Crystal; Case; Functional; Remark; Total co-adsorption energy of the two molecules in the initial state, negative for binding [eV]
hydroxylated α-cristobalite SiO2(101) with 4.9 single silanols per nm²; "etch step (*NH)3SiF + HF(g) + HF(g) → (*NH)2SiF2 + *NH2 + HF(g) (HF breaking the Si-N back bond, with a second HF as the proton's relay; NH in place of three of the site's O neighbours), in-plane supercell area: 1.63 nm2"; ωB97M-V//r²SCAN+rVV10 with a CCSD(T) cluster correction; "not checked against measurements; a proton is already shared or passed in the adsorbed state"; -0.84